Calculated properties

Q: What does ωB97M-V/SMD//B3LYP-D4 give for InF2(H2O)–OIn(OH)2(H2O) + H2O (aqueous In–O cleavage, In2O3 cluster model) (extra explicit H2O: 3, medium: pure water, reaction: hydrolysis) (remark: this method missed its lab check; includes the metal's uptake of water; the metal may hold too few waters; forms with a further bridge, which can be much lower, were left out)?
A: The G_rel of the reactant complex (RC) at 25 °C, with the infinitely separated reactants set to zero is -58.1 kJ/mol, the ΔG(separated reactants → TS) at 25 °C for In–O rupture is -5.6 kJ/mol and the relative free energy of the product complex (PC) at 25 °C, with the sum of the isolated reactants set to zero is -35.4 kJ/mol.

Q: What does r2SCAN-D4/SMD//B3LYP-D4 give for the aqueous cleavage of the Si-C bond of Si(OH)3-CH2CH2SiH3 (a cluster model of SiC or SiCO) by water (3 further explicit waters, in pure water, direct path with no adduct) (remark: this method missed its lab check)?
A: The G_rel of the reactant complex (RC) at 25 °C, with the infinitely separated reactants set to zero is 10.8 kJ/mol, the Gibbs energy of the transition state relative to the separated reactants (Si-O forms, Si-C breaks and 4 H transfers, 25 °C) is 181.5 kJ/mol and the relative free energy of the product complex (PC) at 25 °C, with the sum of the isolated reactants set to zero is -84.8 kJ/mol.

Q: What does LC-ωPBE-D3(BJ)/SMD//B3LYP-D4 give for aqueous Si-N scission with H3PO4 as the etching species (Si(OH)3-N(CH3)2 cluster for SiCN) (associative attack at 1 molar etchant, with 3 more water molecules included explicitly) (remark: this method missed its lab check)?
A: The G_rel of the reactant complex (RC) at 25 °C, with the infinitely separated reactants set to zero is -33.2 kJ/mol, the relative Gibbs energy of TS1 (Si-O formation, 25 °C, separated reactants taken as zero) is -10.6 kJ/mol, the Gibbs free energy of the intermediate (adduct) relative to the separated reactants at 25 °C is -40.6 kJ/mol, the Gibbs free energy of TS2 (Si–N bond cleavage) relative to the separated reactants at 25 °C is -7.8 kJ/mol and the relative free energy of the product complex (PC) at 25 °C, with the sum of the isolated reactants set to zero is -102.3 kJ/mol.

Task: estimate the ωB97M-V/SMD//B3LYP-D4 result for the aqueous oxidation of the Ge-Ge bond of Ge(GeH3)2F-GeH3 (a cluster model of germanium) by H2O2 (3 further explicit waters, etchant at 1 mol/L, multistep oxidation) (remark: this method missed its lab check).
Answer: G_rel of the reactant complex (RC) at 25 °C, with the infinitely separated reactants set to zero 27.5 kJ/mol, Gibbs free energy of the intermediate (adduct) relative to the separated reactants at 25 °C 78.7 kJ/mol, Gibbs free energy change from the free reactants to the second transition state (Ge–O bond forms as the Ge–Ge and O–O bonds break) at 25 °C 133.7 kJ/mol and relative free energy of the product complex (PC) at 25 °C, with the sum of the isolated reactants set to zero -348.5 kJ/mol

Task: estimate the ωB97M-V/SMD//B3LYP-D4 result for the oxidation of the Ge–Ge bond in the germanium cluster model Ge(GeH3)(OH)2–GeH3 by peracetic acid in aqueous solution (with 3 extra water molecules treated explicitly, 1 mol L⁻¹ etchant, oxidation via a multistep mechanism) (remark: this method missed its lab check).
Answer: G_rel of the reactant complex (RC) at 25 °C, with the infinitely separated reactants set to zero 14.5 kJ/mol, free energy of activation from the separated reactants to the first transition state at 25 °C (Ge–O bond formation with 2 hydrogen transfers) 74.9 kJ/mol, Gibbs free energy of the intermediate (adduct) relative to the separated reactants at 25 °C 68.2 kJ/mol, Gibbs free energy change from the free reactants to the second transition state (Ge–O bond forms as the Ge–Ge and O–O bonds break) at 25 °C 116.1 kJ/mol and relative free energy of the product complex (PC) at 25 °C, with the sum of the isolated reactants set to zero -368.6 kJ/mol

Q: What does LC-ωPBE-D3(BJ)/SMD//B3LYP-D4 give for the aqueous cleavage of the Si-O bond of Si(C2H5)(OH)2-OSiH3 (a cluster model of a low-k film or a silane's monolayer) by F⁻ (associative attack at 1 molar etchant, with 3 more water molecules included explicitly) (remark: this method missed its lab check)?
A: The G_rel of the reactant complex (RC) at 25 °C, with the infinitely separated reactants set to zero is 29.0 kJ/mol, the relative Gibbs energy of TS1 (Si-F formation, 25 °C, separated reactants taken as zero) is 68.7 kJ/mol, the Gibbs free energy of the intermediate (adduct) relative to the separated reactants at 25 °C is 56.6 kJ/mol, the Gibbs free energy of TS2 (Si–O bond cleavage) relative to the separated reactants at 25 °C is 78.8 kJ/mol and the relative free energy of the product complex (PC) at 25 °C, with the sum of the isolated reactants set to zero is 44.7 kJ/mol.

Q: What does LC-ωPBE-D3(BJ)/SMD//B3LYP-D4 give for the aqueous oxidation of the Si-Si bond of SiHF-Si on an edge of a ten-atom cage cut from silicon and capped with H, as on a (100) face (a cluster model of silicon) by peracetic acid (with 3 extra water molecules treated explicitly, 1 mol L⁻¹ etchant, oxidation via a multistep mechanism) (remark: this method missed its lab check)?
A: The G_rel of the reactant complex (RC) at 25 °C, with the infinitely separated reactants set to zero is 21.5 kJ/mol, the Gibbs free energy of the intermediate (adduct) relative to the separated reactants at 25 °C is 35.2 kJ/mol and the relative free energy of the product complex (PC) at 25 °C, with the sum of the isolated reactants set to zero is -475.9 kJ/mol.

Q: What does ωB97M-V/C-PCM//B3LYP-D4 give for the aqueous cleavage of the Si-O bond of Si(OH)3-OHf(OH)3 (a cluster model of a silicate of Hf) by OH⁻ (3 further explicit waters, etchant at 1 mol/L, associative path) (remark: this method missed its lab check; includes the metal's uptake of water; the metal may hold too few waters; forms with a further bridge, which can be much lower, were left out)?
A: The G_rel of the reactant complex (RC) at 25 °C, with the infinitely separated reactants set to zero is -118.3 kJ/mol, the relative Gibbs energy of TS1 (Si-O formation, 25 °C, separated reactants taken as zero) is -37.5 kJ/mol, the Gibbs energy change from the separated reactants to the first intermediate (adduct) at 25 °C is -46.9 kJ/mol, the second-intermediate free energy referenced to the free reactants (adduct, 25 °C) is -69.2 kJ/mol, the ΔG(separated reactants → Si-O cleavage TS3) at 25 °C is -55.9 kJ/mol and the relative free energy of the product complex (PC) at 25 °C, with the sum of the isolated reactants set to zero is -100.3 kJ/mol.